First-principles data

r²SCAN+rVV10 run on BeHF in Pmna, No. 53 finished: exfoliation energy = 7.9 meV Å⁻²
r2SCAN meta-GGA run on Tc4Al11 in P-1, No. 2 finished: mass per unit volume = 5.10 g/cc, E_hull (compound itself excluded from the hull) = -48 meV atom⁻¹, cohesive energy per atom = 4.81 eV/atom, DOS at the Fermi level = 0.33 per eV per atom